Calculated properties

| formula | symmetry | system | functional | remark | net magnetic moment μ [μB per atom] | lab value |
|---|---|---|---|---|---|---|
| Zn6Cu2Mn | C2/m | (010) slab, 3.8 Å thick film | HSE12 | not the ground state | 0.48 | - |
| Fe2TiZr | P4/mmm | (110) slab, 6.4 Å thick film | DFT-PBEsol | - | 0.26 | - |
| TiTa2O6 | P4_2/mnm | (001) slab, 13.3 Å thick film | r2SCAN+rVV10 | - | 0.07 | - |
| Fe4NbHf5 | P4/mmm | (110) slab, 6.6 Å thick film | DFT-r2SCAN | - | 0.37 | - |
| RuMnCaSi2 | I-4m2 | (100) slab, 6.0 Å thick film | DFT-HSE06 | - | 0.73 | - |
| Al2IrCr | Fm-3m | (110) slab, 8.5 Å thick film | DFT-HSE06 | - | 0.90 | - |
| FePt4Pd | P4/mmm | - | DFT-PBEsol | - | 0.59 | - |
| Hf2Fe3Sn | P63/mmc | - | DFT-r2SCAN | - | 0.75 | - |
| NaLiMnBr2Cl2 | Pm | - | r2SCAN+SOC | - | 0.71 | - |
| Cr2CoB2 | P4/mbm | (101) surface, 9.1 Å film | BEEF-vdW | - | 0.61 | - |
| dichromium boride (Cr2B) | - | film, in (010) orientation,, approx. thickness 7 Å, Mn instead of the outermost Cr | DFT-r2SCAN | doubtful | 0.46 | - |
| GaCu2Mn | Fm-3m | - | DFT-PBEsol | - | 0.88 | - |
| MoCs2OBr5 | I4mm | (100) slab, 15.0 Å thick film | DFT-r2SCAN | - | 0.11 | - |
| Ni2PdCo3 | P4/mmm | - | DFT-HSE06 | - | 1.28 | - |
| MoAu5 | Amm2 | - | WC | - | 0.15 | - |
| AgNiCo2 | P4mm | (110) slab, 3.7 Å thick film | GAM | - | 1.11 | - |
| SnRh2Fe | I4/mmm | - | DFT-PBEsol | - | 0.95 | saturation moment per atom 0.925 μB (tetragonally distorted Heusler, 4.2 K) |
| CoPt | - | (001) film, about 7 Å thick, with Rh for the outermost Pt | DFT-r2SCAN | doubtful | 1.54 | - |
| TaVO4 | P2_1/c | (010) slab, 9.4 Å thick film | DFT (LDA) | - | 0.33 | - |
| NiAg2Cu4 | R3m | (11-20) surface, 4.0 Å film | DFT-HSE06 | - | 0.12 | - |
| CuCo2Ru | I-4m2 | (100) slab, 7.0 Å thick film | DFT-r2SCAN | - | 1.47 | - |
| CrHf2N3 | I4/mmm | - | MS-B86bl | - | 0.43 | - |
| molybdenum (Mo) | - | film, in (001) orientation,, approx. thickness 8 Å, Fe instead of the outermost Mo | DFT-r2SCAN | - | 0.36 | - |
| Ru4VGe3 | I4/mmm | (100) slab, 6.3 Å thick film | DFT-PBEsol | - | 0.00 | - |